formula  case  theory  remark  result
bixbyite indium oxide  complex formed by substitutional N on the O site and substitutional Zn on the In site (N$_{O}$–Zn$_{In}$), charge +2, C1 symmetry, local vibrational mode: the only one, mainly a stretch of O-N  r²SCAN  -  fractional contribution of the defect's nitrogen atom to the kinetic energy of the mode 0.53; fraction of the mode's kinetic energy on one O atom 1.26 Å from the defect N atom 0.47; angle between ⟨110⟩ and the displacement of the defect N atom 8 deg
zircon-type hafnium silicate  complex formed by substitutional P on the Si site and a Si-on-Hf antisite defect (P$_{Si}$–Si$_{Hf}$), charge +1, Cs symmetry, local vibrational mode: the 2nd highest of 2  r²SCAN  the structure may be metastable in r2SCAN; may lie within the host's longitudinal optical band  KE(O)/KE(mode) for O at 1.51 Å from defect P (higher ratio of 2 such atoms) 0.26; KE(O)/KE(mode) for O at 1.51 Å from defect P (lower ratio of 2 such atoms) 0.26; fractional contribution of the defect's phosphorus atom to the kinetic energy of the mode 0.23; angle between the c axis and the displacement of the defect P atom 2 deg